{"formula": "BrF₃Rb₂", "sg": "C2/m, monoclinic", "xc": "HSE06 hybrid DFT", "calculated bandgap [eV]": 5.0}
{"formula": "tantalum oxytriiodide", "sg": "C2/m, monoclinic", "xc": "r2SCAN+rVV10", "magnetization M [μB per atom]": 0.0}
{"formula": "ZnGa5Se6", "sg": "P-3m1", "xc": "r2SCAN+D4", "magnetization M [μB per atom]": 0.0}
{"formula": "ordered W₀.₅Mo₀.₅O₃", "sg": "P2₁/m, monoclinic", "xc": "r2SCAN+D4", "magnetization M [μB per atom]": 0.0}
{"formula": "SiB3N3H4", "sg": "Cm", "xc": "HSE06 hybrid DFT", "calculated bandgap [eV]": 5.9}
{"formula": "C₂GeNbTi₂", "sg": "P6₃/mmc, hexagonal", "xc": "r2SCAN meta-GGA", "ρ [g/cc]": 6.24, "E_compound − E_competing phases [meV atom⁻¹]": -18, "cohesive energy per atom [eV atom⁻¹]": 6.68, "density of states at the Fermi level [per eV per atom]": 0.35}
{"formula": "BCeLi", "sg": "P6̄2m, hexagonal", "xc": "r2SCAN meta-GGA", "magnetization M [μB per atom]": 0.0}
{"formula": "K2Li2TiSe4", "sg": "P2/c", "xc": "r2SCAN meta-GGA", "highest Γ-point phonon frequency without LO–TO splitting [cm⁻¹]": 402, "wavenumber of the most intense Raman band [cm⁻¹]": 222, "absolute Raman efficiency of the dominant line at wavenumbers greater than 50 cm⁻¹ [10⁻⁹ per cm and steradian]": 713.9, "Raman efficiency summed over all non-longitudinal modes above 50 cm⁻¹ [10⁻⁹ per cm and steradian]": 1736.8, "contribution of the strongest Raman mode to the total peak area above 50 cm⁻¹ (without longitudinal optical modes) [%]": 41}
{"formula": "Al₂Mg₆Pd", "sg": "P6̄2m, hexagonal", "case": "compare: mixture", "xc": "PBEsol against the same mixture", "PBEsol energy relative to the mixture of competing phases [meV atom⁻¹]": 60}
{"formula": "CePt5Si", "sg": "P4/mmm", "xc": "linear response in r2SCAN", "λ_ep (r2SCAN)": 0.17}
{"formula": "spinel magnesium indium sulfide", "xc": "r2SCAN+rVV10", "magnetization M [μB per atom]": 0.0}
{"formula": "AsPd₂Se₃Te₃", "sg": "R3, rhombohedral", "case": "wavelength: 633, thickness: 10", "xc": "r2SCAN meta-GGA", "plasma energy (minimum over polarisation directions) [eV]": 4.61, "intermediate-to-maximum principal plasma frequency ratio": 1, "reflectance at 633 nm [%]": 79, "−ε_1/ε_2 at 633 nm": 1.04, "L* value": 91, "red–green coordinate a*": -2}